Calculated properties

Co2Pd3Ni in P3m1 was studied in HSE06 hybrid DFT, where its total magnetic moment per atom equals 0.98 μB per atom.
orthorhombic MgHg4Se5 in No. 22 was studied in BEEF-vdW, where its calculated HOMO-LUMO gap equals 0.000 eV.
K3Ag3As2 in R-3m was studied in HSE06 hybrid DFT, where its formation energy per atom equals -0.42 eV atom⁻¹.
Within HSE06 hybrid DFT, orthorhombic Mg4BiSbP2O12 in No. 38 is found to have a volumetric mass density of 4.629 g/cm³, an average nearest-neighbour interatomic distance of 1.780 Å, a lattice constant a of 5.244 Å, a cell length b of 7.791 Å, a cell parameter along the c axis of 11.98 Å and an average nearest-neighbor distance around Bi (CN = 4) of 2.205 Å.
A neutral N-on-As antisite defect (site 1 of 2) in rhombohedral In4NAs2Sb in No. 160 (32-atom supercell) was studied in r2SCAN meta-GGA, where its average displacement of first-nearest-neighbor atoms away from the defect site equals -0.337 Å and its maximum host-atom displacement equals 0.359 Å.
InSnSe3 in P-31m was studied in r²SCAN+D3(BJ), where its volume equals 27.8 Å^3/atom.
Within DFT (PBEsol), the rhombohedral Fe3Ga2 (11-20) surface in No. 166 (6.1 Å thick film) is found to have an average nearest-neighbour interatomic distance of 2.415 Å, an extent of the slab's atomic coordinates along the surface normal of 4.302 Å and a minimum distance between any two atoms of 2.388 Å.
Within DFT (PBEsol), the (110) surface of Zr2PdAl in P4/mmm (4.2 Å film) is found to have a γ_surf of 1.75 J/m2.
Within DFT (PBEsol), Ca substituting for Nb in fergusonite YNbO4 in C2/c (1 in 8) is found to have a net μ_spin per cell of 3 Bohr magnetons and a largest atomic spin magnetic moment of 0.572 Bohr magnetons.
Ag substituting for Zr in 1T-ZrTe2 in P-3m1 (1 in 9) was studied in OFR2 (remark: doubtful: it includes the strain energy of another functional's geometry), where its ΔE_sub equals 4.06 eV.
A neutral Al-on-Y antisite (next to 6 O) in YAlCO in R-3m (32-atom cell) was studied in r²SCAN+D3(BJ)-ATM, where its calculated largest energy gap near the Fermi level equals 0.684 eV and its calculated HOMO-LUMO gap equals 0.684 eV.
The (110) surface of PuTe in Fm-3m (6.5 Å film) was studied in mBEEF (remark: doubtful: it includes the strain energy of another functional's geometry), where its γ_surf equals 0.77 J/m2.